Computed values

SrCaNi2H6 [P4/mmm, no. 123] by r2SCAN -> daylight transmittance at a film thickness of 200 nm 5 %, R at 555 nm 13 %, absolute reflectance anisotropy between polarizations at 555 nm 2 points
NiPdO3 [R3c, no. 161] by r2SCAN+U -> ferromagnetic stabilization energy relative to the lowest competing magnetic order -32 meV per magnetic atom
MgTi2O4 [P4_1, no. 76] by r2SCAN+U -> net spin moment 0.0 μB per atom
MgAuGa [P-62m, no. 189] by r2SCAN+rVV10, from the Fermi surface -> average plasma frequency ω_p 5.91 eV
CsHf3Sb5 [P6/mmm, no. 191], (0001) facet by r2SCAN -> surface energy 0.1 J/m2
NaAuO2 [Cmcm] by r2SCAN -> E_f -0.9 eV per atom
FeGa3N4 [Pmm2, no. 25] by r2SCAN -> net spin moment 0.0 μB per atom
Li2LaY2Ga [P4/mmm, no. 123] by r2SCAN -> E_f -0.2 eV per atom